Computed values

Task: estimate the r2SCAN result for a Zn atom (with a share of the trapped electrons; neighbours O at 1.92, 1.95 and 1.99 Å; nearest metal In at 2.68 Å; 1.59 Å from the defect) at an O vacancy (charge 0; the missing O was bonded to 1 In and 3 Zn; nearest metals Zn at 1.6 Å, In at 1.6 Å, Zn at 2.3 Å, Zn at 3.0 Å and Zn at 3.1 Å) in amorphous InGaZnO4 of low density (4.75 g/cm³) (remark: a learned potential made the glass; includes a lasting rearrangement of the glass).
Answer: gain of s electrons in the atom's sphere (relative to the same atom without the defect) 0.04